{"formula": "EuOBr", "sg": "P4/nmm", "case": "+2.4% strain along [001], no Poisson relaxation", "xc": "rev-vdW-DF2+SOC", "net magnetization [μB/atom]": 1.99}
{"formula": "MgIrF6", "sg": "R-3", "xc": "TM", "net magnetization [μB/atom]": 0.12}